DFT results

r2SCAN+rVV10 gives a surface Ni atom (bonded to 4 Si, and to C and In of the adsorbate; 0.4 Å above the adsorbate-free surface's top heavy atom) beside intact adsorbed InMe3 on clean NiSi(010) slab (Miller indices referred to the Pnma cell with b shortest) (coverage 0.89 per nm²) (remark: the thin slab distorts; the surface is metastable, as it has a lower form; partly dissociated, with a bond stretched by over 18%; at best metastable, as a reacted form is lower) a smallest bond length d(Ni–Si) of 2.24 Å, a length of the longest nickel–silicon bond of 2.40 Å, a nickel–carbon bond distance to the adsorbate of 2.04 Å and a nickel–indium bond distance to the adsorbate of 2.72 Å.